Computed values

gaseous Zr(OMe)4(OH2)⁺, doublet, cation of: aquatetramethoxozirconium by ωB97X-D3(BJ) → minimum Zr–O distance between central atom and ligand 1.905 Å, max. central atom-ligand distance d(Zr-O) 2.279 Å, min ∠O-Zr-O 84 °, maximum O–Zr–O valence angle 173 °